With r²SCAN, we obtain for Al2S3 (R-3c) a phonon free energy at 50 K of 52 meV/atom, a phonon free energy at 100 K of 51 meV/atom, a phonon free energy at 200 K of 42 meV/atom, a phonon free energy at 298 K of 24 meV/atom, a phonon free energy at 600 K of -70 meV/atom and a phonon free energy at 1000 K of -252 meV/atom. With r2SCAN+rVV10, we obtain for ordered Mg₀.₅Zn₀.₅Te (Pna2₁) a Mg phonon band center of 230 cm^-1, a Zn phonon band center of 135 cm^-1 and a Te phonon band center of 104 cm^-1. With r²SCAN, we obtain for Ca₂MgP₂ (Cmc2₁) a centre wavenumber of the strongest Raman band of 203 cm^-1, a % of total integrated Raman intensity in the dominant peak of 12, a scattering efficiency per unit path length and solid angle of the strongest Raman peak of 130 ×10⁻⁹ per cm per sr, a sum of the scattering efficiencies of all Raman lines of 1100 ×10⁻⁹ per cm per sr and an average electronic dielectric constant of 7.12. Calculations on BaAl₂Te₄ (P4/nbm) (evaluated at temperature T = 600 K) with r2SCAN+rVV10 yield an a-axis lattice thermal conductivity of a single 100 nm grain of 0.62 W/(m·K), a lattice thermal conductivity along the b axis within a single 100 nm grain of 0.62 W/(m·K) and a lattice contribution to the thermal conductivity along c within one grain of size 100 nm of 1.2 W/(m·K). With HSE06 + SOC, we obtain for hole transport in hexagonal Rb₃Bi a max. power factor/τ (T = 300 K) of 17 ×10¹⁰ W/(m K² s), a max. power factor/τ (T = 600 K) of 14 ×10¹⁰ W/(m K² s) and a max. power factor/τ (T = 900 K) of 6.5 ×10¹⁰ W/(m K² s). Calculations on free carriers (electrons) in La₂GaAlO₆ (C2/m) with HSE06 + SOC yield a max. power factor/τ (T = 300 K) of 3.1 ×10¹⁰ W/(m K² s), a max. power factor/τ (T = 600 K) of 8.3 ×10¹⁰ W/(m K² s) and a max. power factor/τ (T = 900 K) of 18 ×10¹⁰ W/(m K² s). Calculations on electrons in Mg3ZnTe4 (P-43m) with r2SCAN + SOC yield an absolute Seebeck coefficient S(T = 600 K) at doping level N = 1e+18 cm⁻³ of -455 μV/K, an absolute Seebeck coefficient S(T = 600 K) at doping level N = 1e+19 cm⁻³ of -262 μV/K and an absolute Seebeck coefficient S(T = 600 K) at doping level N = 1e+20 cm⁻³ of -102 μV/K. With r²SCAN, we obtain for sodium triniobate (Pmmn) an average on-site IFC (Na) of 34 N/m, an average on-site IFC (Nb) of 583 N/m and an average on-site IFC (O) of 237 N/m. With PBEsol + SOC, we obtain for YPtP (P6̄m2) a root mean square electron velocity on the Fermi surface of 0.57 ×10⁶ m/s, a logarithmic average phonon frequency ω_log of 13 meV, a coupling-weighted RMS phonon energy of 19 meV, an electron-phonon coupling constant λ times mean square phonon energy of 160 meV², an energy below which phonons contribute 50% of the EPC constant λ of 15 meV and an energy of the highest-frequency phonon mode of 47 meV. With HSE06 + SOC, we obtain for holes in wurtzite AlP (P63mc) a max. power factor/τ (T = 300 K) of 8.7 ×10¹⁰ W/(m K² s), a max. power factor/τ (T = 600 K) of 29 ×10¹⁰ W/(m K² s) and a max. power factor/τ (T = 900 K) of 56 ×10¹⁰ W/(m K² s). With r²SCAN, we obtain for calcium gallate (Pna2₁) a C11 of 176 GPa, a C12 of 61.5 GPa, a C13 of 78.4 GPa, a C22 of 121 GPa, a C23 of 37.3 GPa and a C33 of 168 GPa. With r²SCAN, we obtain for DyPS₄ (I4₁/acd) (evaluated at temperature T = 300 K) a frequency at which the normalised accumulated lattice thermal conductivity reaches 50% of 30 cm^-1 and a frequency at which the normalised accumulated lattice thermal conductivity reaches 90% of 60 cm^-1. Calculations on Na₂PtO₂ (Immm) (evaluated at temperature T = 300 K) with r²SCAN yield an a-axis lattice thermal conductivity of a single 100 nm grain of 30 W/(m·K), a lattice thermal conductivity along the b axis within a single 100 nm grain of 7.5 W/(m·K) and a lattice contribution to the thermal conductivity along c within one grain of size 100 nm of 4.2 W/(m·K). With HSE06, we obtain for monoclinic sodium vanadyl phosphate an ε∞ of 3.43, a refractive index of 1.85, an optical anisotropy Δn of 0.190, a reflectance in the transparent region below the gap of 0.089 and an electronic polarisability of 9.40 Å³ per formula unit. Calculations on olivine Mn₂GeS₄ (evaluated at temperature T = 300 K) with r²SCAN yield a cubic anharmonic force as a percentage of the harmonic force at classical thermal displacements of 19, a percentage contribution of four-phonon processes to the scattering of heat-carrying phonons of 9 and a percentage contribution of tunneling to thermal conductivity of 13. Calculations on Zn₃In₂Te₆ (R3) with r2SCAN+rVV10 yield a Zn root mean square displacement (1D RMSD) at 298 K of 0.133 angstrom, an In root mean square displacement (1D RMSD) at 298 K of 0.125 angstrom and a Te root mean square displacement (1D RMSD) at 298 K of 0.117 angstrom.